Calculated properties

Li4Na2HgPb (No. 123), biaxially strained by +0.8% in the (001) plane by PBEsol -> strain normal to the (001) plane -0.543 %
LaLuAl2O6 (I-42m), +2% biaxial strain in the (001) plane by PBEsol -> strain normal to the (001) plane -1.356 %
ordered Sn0.25Si0.25Ge0.5 (No. 122), biaxially strained by -1.5% in the (001) plane by PBEsol -> strain normal to the (001) plane 1.260 %
ordered Hf0.8Ti0.2N (No. 139), biaxially strained by +1% in the (001) plane by r2SCAN -> strain normal to the (001) plane -0.526 %
Pt5InP (No. 123), biaxially strained by +0.75% in the (001) plane by PBEsol -> strain normal to the (001) plane -0.703 %
Hf2TiCN2 (No. 107), biaxially strained by +0.5% in the (001) plane by PBEsol -> strain normal to the (001) plane -0.196 %
Pb3SnTi2O9 (No. 99), biaxially strained by -1% in the (001) plane by PBEsol -> strain normal to the (001) plane 3.190 %
Ti4CN (I-4m2), -1% biaxial strain in the (001) plane by PBEsol -> strain normal to the (001) plane 0.559 %
Mn2PdZn (No. 123), biaxially strained by -0.5% in the (001) plane by PBE -> strain normal to the (001) plane 0.923 %
tetragonal Ruddlesden-Popper Sr3Hf2O7, biaxially strained by +0.8% in the (001) plane by r2SCAN -> strain normal to the (001) plane -0.438 %
rutile TiO2 (P42/mnm), +0.5% biaxial strain in the (001) plane by r2SCAN -> strain normal to the (001) plane -0.312 %
Ba2FeNbO6 (No. 123), biaxially strained by -0.75% in the (001) plane by PBEsol -> strain normal to the (001) plane 0.786 %
ErNbO4 (I-4m2), +1% biaxial strain in the (001) plane by PBEsol -> strain normal to the (001) plane -1.228 %
Sr2HfSnO6 (I4/m), -1% biaxial strain in the (001) plane by PBEsol -> strain normal to the (001) plane 0.617 %
Ga5P2As2Sb (I-4m2), +2.4% biaxial strain in the (001) plane by PBEsol -> strain normal to the (001) plane -2.234 %
Au2ClBr (I41md), -2.4% biaxial strain in the (001) plane by PBE -> strain normal to the (001) plane 2.146 %